First-principles data

gas-phase DEA reaction GeFBr2 + e⁻ → GeBr2 + F⁻
functional: PBE0-D3(BJ)//ωB97X-D3(BJ)
remark: not checked against measurements
reaction threshold energy from thermochemistry at 0 K: 0.01 eV

a-SiC:H with 42 at.% H (modeled as Si40C44H60), reaction Si-Si + H2 → Si-H + H-Si of one molecule with one Si-Si bond, at one 2.49 Å bond picked for a low product, with the attacked Si bonded to 3 C and 1 Si, and the leaving Si to 1 H, 2 C and 1 Si at angles of 96°, 107° and 119° to the bond
functional: r2SCAN+rVV10
remark: barely checked against measurements; the glass is a bond-switching model; other bonds change too; probably about 0.2 eV too low, to judge by coupled cluster on molecules
energy of the transition state with respect to the separated reactants (free molecule and glass): 1.94 eV
E_act with respect to the molecule's most favorable state next to the bond: 0.79 eV

beta-Si3N4, silicon-site antimony, charge 0, spin 1/2, about Cs symmetry, nucleus: Si with 4 N at 1.70 to 1.73 Å, 3.23 Å from the atom with the most spin
functional: PBEsol on HSE06 geometries
remark: this charge is never the stable one; the isotropic part lacks core polarization
isotropic ²⁹Si hyperfine parameter A_iso: -10.5 MHz
anisotropic part b of the silicon-29 hyperfine interaction (where A∥ = a + 2b): -1.01 MHz

the gas-phase dissociative ionization e⁻ + AlMe(NHtBu) → Al(NHtBu) + CH3⁺ + 2 e⁻
functional: r2SCAN-D4//ωB97X-D3(BJ)
remark: not checked against measurements
reaction threshold energy from thermochemistry at 0 K: 11.94 eV

Ru(0001) slab with H adatoms in threefold fcc sites at full monolayer coverage, surface Ru atom (bonded to H and 12 Ru; 2.1 Å below the adsorbate-free surface's top heavy atom; one of 3 alike) beside reacted SiI4 (split into I3Si (on Ru) and I (on Ru)), surface coverage 0.99 nm⁻²
functional: PBEsol ΔSCF on r2SCAN+rVV10 geometries
remark: its lab check passed, but had no case like this; other products may be lower
EB(Ru 3d5/2) (EF = 0, calibrated to one experimental line): 280.05 eV
Ru 3d5/2 binding energy shift relative to the substrate peak: 0.05 eV

the reaction SiHCl3* → SiHCl2* + Cl* on Si-terminated NiSi2(111)
functional: r2SCAN+rVV10//rev-vdW-DF2
remark: not checked against measurements
reaction energy relative to isolated adsorbed species, without coadsorbate interactions: -1.03 eV

gaseous CH2I2⁺, doublet, rearranged, cation of: diiodomethane
functional: ωB97X-D3(BJ)
vibrational zero-point energy: 0.752 eV
lowest harmonic vibrational frequency: 150 cm⁻¹
highest vibrational frequency in the harmonic approximation: 3279 cm⁻¹

NiSi in Pnma, Ti migration by the interstitial mechanism, axes b < a < c
functional: r2SCAN
net atomic charge of Ti from Bader analysis, lowest-energy state: 1.30 e
m_Ti, lowest-energy state: 0.0 μB
ground-state relaxation volume: 20.9 Å3
d_min(Ti-Si) in the lowest-energy configuration: 2.46 angstrom
d_min(Ti-Ni) in the lowest-energy configuration: 2.46 angstrom

the gas-phase reaction Co(C2H4)(CO)2(NO) → Co(CO)2(NO) + C2H4
functional: a collision-limit estimate on ωB97M-V//PBE0-D3(BJ)
remark: not checked against measurements; the functionals disagree widely; spin-contaminated
log10 of the upper-bound first-order rate constant (s⁻¹) in the high-pressure limit at 200 °C: 9.1
log10 of the upper-bound first-order rate constant (s⁻¹) in the high-pressure limit at 300 °C: 10.7
log10 of the upper-bound first-order rate constant (s⁻¹) in the high-pressure limit at 400 °C: 11.9

intermediate in the gas-phase exchange of ligands between ZrF4 and AlCl3 to give ZrClF3 and AlCl2F, on the singlet surface, new bonds made with the old ones still present
functional: ωB97X-D3(BJ)
r_Al–F (bond formed during the reaction): 1.76 angstrom
bond order (Mayer) of the Al–F bond formed on going from reactants to products: 0.70

bare, unpassivated amorphous InGaZnO4, C atom (bonded to 3 H and Al; one of 2 alike) of intact adsorbed AlMe2(OiPr), surface coverage 0.86 nm⁻²
functional: PBEsol ΔSCF on r2SCAN+rVV10 geometries
remark: its lab check passed, but had no case like this; one small patch, and a learned potential made the glass
carbon 1s ionisation energy referred to the adsorbate-free surface's vacuum level after calibration against a single measured line: 288.84 eV

romarchite (SnO), tin-site palladium
functional: r2SCAN+rVV10
d_min(Pd–O), q = -2: 2.33 angstrom
Pd off-site displacement, q = -2: 1.48 angstrom

gas-phase reaction AlMeCl2 + H2O → AlMeCl(OH) + HCl
functional: ωB97M(2)//ωB97M-V
remark: not checked against measurements; the saddle lies below the separated products; the reactants first form a complex; the barrier from the reactants' complex may be much higher
single-step enthalpy barrier at 298 K from separated reactants: -8.4 kJ/mol

amorphous SiO2 with 4.1 OH/nm², tetrakis(dimethylamido)molybdenum adsorbed, 10 Pa gas pressure, 1.45 nm² cell
functional: transition-state theory on r2SCAN+rVV10
remark: not checked against measurements; one patch of a glass that a learned potential made; the slab has a lower form
log₁₀ of the equilibrium fractional surface coverage of the undissociated molecule at 250 °C, reactions excluded: -2.9

HF-modified GaN(0001) (3.8 HF adsorbed per nm², top Ga initially 75% OH-capped and 25% H2O-capped), removal of one surface atom as GaF3(g), surface unit cell of 1.05 nm²
functional: r2SCAN+rVV10
remark: not checked against measurements; a rebuilt layer, which a real surface needn't reach; an upper bound; the polar slab has an unscreened field; the starting surface has a lower form
removal energy at the easiest site found, with any ligands taken from the surface: 3.19 eV

SiBr4(a) → SiBr3(a) + Br(a) on the Mo(111) facet
functional: r2SCAN+rVV10//rev-vdW-DF2
remark: the same calculation in rev-vdW-DF2 missed its lab check; it probably has a faster way to split; no saddle, as the path falls straight to the products; a reactant or product has no intact minimum; further bonds break past the saddle
highest energy on the proposed pathway, relative to the vapor-phase reactant: -4.41 eV

C-type Y2O3, ruthenium at an interstitial site
functional: HSE06
remark: a lower state may be missing; less sure for a partly filled d or f shell; the host's gap may be too narrow; this method missed its lab check
(3+/2+) level relative to the valence band maximum: 1.56 eV
(3+/2+) level's depth below the conduction band minimum: 4.09 eV
(2+/+) level relative to the valence band maximum: 3.63 eV
(2+/+) level's depth below the conduction band minimum: 2.03 eV
(+/0) level relative to the valence band maximum: 4.19 eV
(+/0) level's depth below the conduction band minimum: 1.47 eV

zb-AlN:In with In on 16.7% of cation sites, 0 GPa, Al40In8N48 quasirandom supercell, single configuration
functional: LDA
remark: not checked against measurements
relative energy with respect to the wurtzite phase: 45.6 meV per formula unit

wurtzite BeO in P63mc, Cl migration by the interstitial mechanism, path: the lowest for long-range travel, charge -1
functional: HSE06
remark: not checked against measurements
migration barrier: 2.03 eV

interstitial N at the coincidence interface of tetragonal MoSi2(110) with Ru(0001), solute coverage 1 atom per 1.24 nm², 7:19 coincidence cell, 4.2° rotation, Ru strained 1.6% and 1.3%
functional: r2SCAN
remark: not checked against measurements; an idealized interface, with no sites tried inside the Ru
segregation energy at the most stable site, relative to an interstitial site in bulk MoSi2 (negative = favourable): -2.54 eV

amorphous In-Ga-Zn oxide (In:Ga:Zn = 5:1:3), O atom (neighbours Zn at 1.97 Å (which has 4 O), Zn at 2.03 Å (4 O), In at 2.14 Å (5 O), In at 2.19 Å (5 O)), defect-free, quenched sample 3, 1 eV broadening, energy scale calibrated to ZnO's measured peak
functional: r2SCAN with a full core hole
remark: not checked against measurements; a learned potential made the glass
oxygen K-edge photoabsorption cross section at peak 1 of 3: 1.06 Mb
σ_peak (O K-edge, 2nd of 3 peaks): 0.71 Mb
O K-edge XAS peak height (absolute cross section, 3rd of 3 peaks): 0.41 Mb

H interstitial in 4:2:3 (In:Ga:Zn) amorphous In-Ga-Zn oxide, EF at the CBM, referenced to ½H2
functional: DD-PBE0
remark: a learned potential made the glass; not checked against measurements
site-to-site standard deviation of the formation energy in charge state +1: 0.17 eV
formation energy standard deviation across sites (charge -1, -1 state restricted to the hydride): 0.44 eV

Al3Ti in I4/mmm, off-center H on Al's site, the 2b Al site, D022 structure
functional: LAK + defect scattering theory
remark: not checked against measurements
Δρ0,avg/c in the dilute limit: 11.2 μΩ cm per at.%

reaction 3 IrH(PF3)4(g) + 5 SiH4(g) → Ir3Si5(s) + 12 PF3(g) + 23/2 H2(g)
functional: r2SCAN+rVV10//rev-vdW-DF2
remark: this method missed its lab check, putting depositions too far uphill
electronic reaction energy ΔEr: 2.97 eV
Gibbs free energy change at 200 °C for gaseous reactants and products each at 1 bar: -8.18 eV
Gibbs free energy change at 300 °C for gaseous reactants and products each at 1 bar: -10.26 eV
Gibbs free energy change at 400 °C for gaseous reactants and products each at 1 bar: -12.33 eV